low-density amorphous InGaZnO₄ (5.24 g/cm³), O atom (bonded to 1 In and 2 Ga; 2.95 Å from the defect) at an O vacancy holding one H (charge +1; as H on metal; the missing O was bonded to 1 In, 1 Ga and 1 Zn; nearest metals Ga at 1.6 Å, Zn at 2.1 Å, In at 2.5 Å, Zn at 3.0 Å and In at 3.6 Å)
functional: DFT (r2SCAN)
remark: such values missed their lab check; a learned potential made the glass
quadrupole coupling C_Q of ¹⁷O: 6.02 MHz
field-gradient asymmetry η: 0.32

amorphous Ga2O3, O atom (bonded to 3 Ga; 3.84 Å from the defect) at an O vacancy holding two H (charge +2; as one H on metal and a hydroxyl; the missing O was bonded to 4 Ga; nearest metals Ga at 1.8 Å, Ga at 2.1 Å, Ga at 2.2 Å, Ga at 2.4 Å and Ga at 3.3 Å)
functional: LAK on r2SCAN geometries
remark: such values missed their lab check; a learned potential made the glass
quadrupole coupling C_Q of ¹⁷O: 4.05 MHz

amorphous oxide with a metal composition of In:Ga:Zn = 1:3:2, O atom (neighbours Ga at 1.80 Å (which has 4 O), In at 2.05 Å (5 O), Zn at 2.18 Å (5 O); 2.7 Å from the defect) at interstitial H (charge -1; as H on metal; nearest metals Zn at 1.6 Å, Ga at 1.8 Å, Zn at 2.8 Å, Zn at 2.9 Å and Ga at 2.9 Å)
functional: HSE06 on r2SCAN geometries
remark: such values missed their lab check; a learned potential made the glass; usually not the lowest form at this charge
quadrupole coupling C_Q of ¹⁷O: 5.42 MHz
field-gradient asymmetry η: 0.57

amorphous oxide with a metal composition of In:Ga:Zn = 3:1:2, O atom (neighbours Zn at 1.89 Å (which has 4 O), In at 2.06 Å (5 O), In at 2.14 Å (5 O), In at 2.52 Å (6 O); 3.4 Å from the defect) at an O vacancy (charge 0; the missing O was bonded to 2 In, 1 Ga and 1 Zn; nearest metals In at 1.5 Å, In at 1.7 Å, Ga at 2.3 Å, Zn at 2.9 Å and Ga at 3.4 Å)
functional: LAK on r2SCAN geometries
remark: such values missed their lab check; a learned potential made the glass; includes a lasting rearrangement of the glass; the sign means little, as η is near 1
quadrupole coupling C_Q of ¹⁷O: 2.10 MHz
field-gradient asymmetry η: 0.98